Ga3AlP4 (#215), ruthenium-on-gallium substitution, atomically ordered alloy | r²SCAN | closest ruthenium–phosphorus distance, charge state +1: 2.28 angstrom | displacement of Ru from the lattice site in charge state +1: 0.01 angstrom | closest ruthenium–phosphorus distance, charge state 0: 2.29 angstrom | displacement of Ru from the lattice site in charge state 0: 0.10 angstrom | closest ruthenium–phosphorus distance, charge state -2: 2.32 angstrom | displacement of Ru from the lattice site in charge state -2: 0.01 angstrom